At the r²SCAN+rVV10 level, tetragonal Au1 Ga2 Se4 (P4̄2m) shows a L* (CIELAB colour) of 52, a redness (a*) of 0.00, a CIE 1976 b* coordinate of -7 and a chroma C* of 7.
At the r2SCAN meta-GGA level, Nb2Ru5SiB2 (P4/mbm) shows a L* (CIELAB colour) of 79, a redness (a*) of -1, a CIE 1976 b* coordinate of 2 and a chroma C* of 2.
At the r2SCAN meta-GGA level, hexagonal Au1 Sc1 Sn1 (P6₃mc) shows a L* (CIELAB colour) of 79, a redness (a*) of -3, a CIE 1976 b* coordinate of 2 and a chroma C* of 4.
According to r2SCAN meta-GGA, Sc3NiAl3Ge2 (P-62m) has a L* (CIELAB colour) of 76, a redness (a*) of 2, a CIE 1976 b* coordinate of 0.00 and a chroma C* of 2.
According to r2SCAN meta-GGA, tetragonal In1 Ta3 (P4/mmm) has a L* (CIELAB colour) of 76, a redness (a*) of 4, a CIE 1976 b* coordinate of -1 and a chroma C* of 4.
According to r²SCAN+rVV10, rhombohedral Bi2 Pt1 Se1 (R3̄m) has a L* (CIELAB colour) of 88, a redness (a*) of -3, a CIE 1976 b* coordinate of 4 and a chroma C* of 5.
At the r²SCAN+rVV10 level, monoclinic Cs1 Ni1 S1 (C2/m) shows a L* (CIELAB colour) of 52, a redness (a*) of -6, a CIE 1976 b* coordinate of -7 and a chroma C* of 9.
According to r²SCAN+rVV10, CaInGaBi (Pmmm) has a L* (CIELAB colour) of 88, a redness (a*) of 0.00, a CIE 1976 b* coordinate of 3 and a chroma C* of 3.